First-principles data

Formula & Symmetry & Case & Functional & Remark & Calculated VBM–CBM gap [eV] & measured \\
\hline
C2H10N2O5 & P21212 & - & HLE17 & - & 4.14 & - \\
WNbSi4C6 & P3m1 & - & HSE & - & 0.00 & - \\
La$_6$BiSbO$_6$ & Cm & - & HSE & - & 1.14 & - \\
NbAl$_3$ & Pmm2 & - & DFT-LDA & - & 0.00 & NbAl3 (tI8 (Al3Ti type), I4/mmm): band gap = 0 eV (a metal, no gap) \\
Zr$_2$Si & I4/mcm & +1.5% uniaxial strain parallel to [001] & HSE12s & - & 0.00 & unstrained Zr2Si (tetragonal, I4/mcm): band gap = 0 eV (metallic, no gap) \\
Ni$_5$GeAs & P4/mmm & - & optB88-vdW & - & 0.00 & - \\
gamma-TeO$_2$ & - & - & DD-r²SCANH & - & 5.09 & TeO2 (amorphous): optical gap = 3.79 eV (UV optical absorption) \\
C8H12Se4 & P-1 & - & r²SCAN0 & - & 2.87 & - \\
Ti$_5$Pt & Cmmm & uniaxially strained by +3% along [010], zero transverse strain & GGA-PBEsol & - & 0.00 & - \\
PbGe$_4$SiN$_8$ & I$\bar{4}$ & +1.6% uniaxial strain parallel to [001] & GLLB-SC & - & 2.33 & - \\
Ba$_2$MnSe$_4$ & Fmmm & -1% uniaxial strain parallel to [100] & HSE & not the ground state & 0.00 & - \\
ZnF$_2$ & I4/mmm & fixed FeF$_2$ cell & TM & - & 3.37 & unstrained ZnF2 (P42/mnm): band gap = 7.0 eV \\
CSi$_5$ & C222 & - & GFN1-xTB (tight binding) & - & 0.00 & - \\
Pb$_2$SnS$_3$ & Pmmn & ε$_{biax}$ = +0.5% in the (001) plane & sX-LDA & - & 0.89 & - \\
C$_4$H$_9$NO$_4$Te & Pc & - & HSE06+D3 & - & 4.41 & - \\
CdHgS2 & R3m & -0.75% biaxial strain in the (10-10) plane & ωB97X & - & 5.44 & - \\
CrB-type ScSi & - & external pressure of 8 GPa & DFT-LDA & - & 0.00 & ScSi (Cmcm) at ambient pressure: band gap = 0 eV (metallic, no gap) \\
Cd$_2$Al$_2$Se$_3$Te$_2$ & P$\bar{3}$m1 & ε$_{biax}$ = +3% in the (0001) plane & HSE06+D3 & - & 1.79 & - \\
BaAl$_4$Se$_7$ & C2/c & - & HSE & - & 2.74 & - \\
C6H6O4 & P21 & at 4 GPa & r²SCANh & - & 4.10 & - \\
WCo2Ni & P4/mmm & - & HSE & - & 0.00 & - \\
PbBF5 & Pmn21 & - & HSE & - & 6.84 & - \\
W$_3$Ta$_2$TiAl$_2$ & Pm & - & HSE12s & - & 0.00 & - \\
TiP$_2$O$_6$F$_2$ & P$\bar{3}$m1 & - & evGW0@r²SCAN & - & 5.64 & - \\